Calculated properties

PbSi₅N₈ (space group Pm); PBE; mean distance from the Pb site to its 4 nearest neighbours: 2.095 Å